thermal atomic layer deposition of ruthenium from (p-cymene)(1,3-cyclohexadiene)ruthenium and N₂H₄ on the Ru(101̄5) surface (doses: 10 Pa for 2 s then 100 Pa for 10 s, with 5 s purges, chd: 1,3-cyclohexadiene, cymene: p-cymene) was studied in a mean-field microkinetic model on rev-vdW-DF2 (worse than guessing on published processes) (remark: this model missed its lab check; every site acts as a step edge in the model; the precursor already loosens a ligand as it lands; the model has no sink for the precursor's carbon, so any that stays limits growth; by-products leave only because the model's crowding weakens their binding; unlimited, CVD-like growth from an endless supply of gas, with solid C favoured), where its net areal density of Ru atoms added per cycle at 400 °C equals 96 atoms/nm².